Computed values

compound & system & functional & remark & result \\
\hline
gas-phase abstraction Co(Me-amd)2 + CH3 → Co(CH3NC(CH2)NCH3)(Me-amd) + CH4 & Me-amd: N,N'-dimethylacetamidinate & PW6B95-D3(BJ)//ωB97X-D3(BJ) & the same calculation in ωB97M-V missed its lab check on transition metals' reaction enthalpies; a ground state's spin is unsure & 298 K reaction enthalpy -35.1 kJ/mol \\
Sc(N(CH$_3$)$_2$)3 + NH$_2$ → Sc(CH$_3$NCH$_2$)(N(CH$_3$)$_2$)2 + NH$_3$ (gas-phase abstraction) & - & PBE0-D3(BJ)//ωB97X-D3(BJ) & the same calculation in ωB97M-V missed its lab check on transition metals' reaction enthalpies & 298 K reaction enthalpy -106.4 kJ/mol \\
the gas-phase oxidative addition Ru(CH2CHCHCH2)(CO)2 + CH3CH2I → Ru(CH2CHCHCH2)(C2H5)I(CO)2 & - & r2SCAN-D4//ωB97X-D3(BJ) & the same calculation in ωB97M-V missed its lab check on transition metals' reaction enthalpies; the path may end in a higher isomer of the product & 298 K reaction enthalpy -84.2 kJ/mol \\
the gas-phase ligand exchange SiF4 + GeH4 → SiHF3 + GeH3F & - & PBE0-D3(BJ)//ωB97X-D3(BJ) & not checked against measurements & 298 K reaction enthalpy 88.8 kJ/mol \\
gas-phase ligand exchange Rh(acac)(cod) + AlI3 → Rh(cod)I + Al(acac)I2 & acac: acetylacetonate, cod: 1,5-cyclooctadiene & PBE0-D3(BJ)//ωB97X-D3(BJ) & not checked against measurements & 298 K reaction enthalpy -114.5 kJ/mol \\
gas-phase reaction CuF → Cu + F & - & CCSD(T)//PBE0-D3(BJ) & a large T1 diagnostic; the program warned about an electronic state & ΔH_298K of reaction 408.7 kJ/mol \\
Ru(CH$_2$CHCH$_2$)$_2$ + NH$_3$ → RuH(CH$_2$CHCH$_2$)$_2$(NH$_2$) (gas phase, oxidative addition) & - & PBE0-D3(BJ)//ωB97X-D3(BJ) & the same calculation in ωB97M-V missed its lab check on transition metals' reaction enthalpies & 298 K reaction enthalpy -41.7 kJ/mol \\
vapor-phase conversion of BCl$_3$ and GeH$_3$ into BCl$_2$ and GeH$_3$Cl by an abstraction mechanism & - & r2SCAN-D4//ωB97X-D3(BJ) & - & 298 K reaction enthalpy 80.8 kJ/mol \\
gas-phase protolysis TaH3Cp2 + HBr → TaH2Cp2Br + H2 & - & r2SCAN-D4//ωB97X-D3(BJ) & the same calculation in ωB97M-V missed its lab check on transition metals' reaction enthalpies & 298 K reaction enthalpy -89.0 kJ/mol \\
the gas-phase ligand exchange MoF5 + BCl3 → MoClF4 + BCl2F & - & PBE0-D3(BJ)//ωB97X-D3(BJ) & not checked against measurements & 298 K reaction enthalpy -63.4 kJ/mol \\
gas-phase ligand-exchange reaction B(CH$_3$)$_3$ + SiCl(CH$_3$)$_3$ → BCl(CH$_3$)$_2$ + Si(CH$_3$)$_4$ & - & r2SCAN-D4//ωB97X-D3(BJ) & not checked against measurements & 298 K reaction enthalpy 16.0 kJ/mol \\
gas-phase proton-transfer reaction SiH$_2$IOCH$_3$ + CH$_3$OH → SiH$_2$(OCH$_3$)$_2$ + HI & - & r2SCAN-D4//ωB97X-D3(BJ) & - & 298 K reaction enthalpy -25.2 kJ/mol \\
homogeneous gas reaction of MoBr$_4$ with N$_2$O yielding MoOBr$_4$ and N$_2$ by transfer of an oxygen atom & - & PW6B95-D3(BJ)//ωB97X-D3(BJ) & the same calculation in ωB97M-V missed its lab check on transition metals' reaction enthalpies & 298 K reaction enthalpy -238.1 kJ/mol \\
the gas-phase oxidative addition Ir(CH2CHCH2)(CO)3 + CH4 → IrH(CH2CHCH2)(CH3)(CO)3 & - & r2SCAN-D4//ωB97X-D3(BJ) & the same calculation in ωB97M-V missed its lab check on transition metals' reaction enthalpies & 298 K reaction enthalpy 72.7 kJ/mol \\
gas-phase protolysis TiCp(OH)2Cl + H2O → TiCp(OH)3 + HCl & - & PW6B95-D3(BJ)//ωB97X-D3(BJ) & the same calculation in ωB97M-V missed its lab check on transition metals' reaction enthalpies & 298 K reaction enthalpy 44.5 kJ/mol \\
gas-phase protolysis Al(N(CH$_3$)$_2$)3 + N$_2$H$_4$ → Al(N(CH$_3$)$_2$)2(NH$_2$NH) + HN(CH$_3$)$_2$ & - & PW6B95-D3(BJ)//ωB97X-D3(BJ) & - & 298 K reaction enthalpy 1.4 kJ/mol \\